At the GGA-PBEsol level, SnBa2As2 (Immm, no. 71) shows a DOS within ~0.2 eV of EF of 0.328 states/eV per atom. According to r2SCAN+D3(BJ), H2Hg2O3 (P-3m1, no. 164) has a ΔHf of -0.6 eV per atom. According to GGA-PBEsol, GaScAg4B2S8 (C2, no. 5) has a directional harmonic mean hole mass ⟨1/mh*⟩⁻¹ of 1.287 m₀. According to MACE-MPA-0+D3(BJ) (machine-learned potential), VLuPO (Pmma, no. 51) ((100)-plane biaxial strain: -1%) has a strain energy of 2.963 meV atom⁻¹ and an average in-plane stress (σxx + σyy)/2 (tensile > 0) of -2.904 GPa.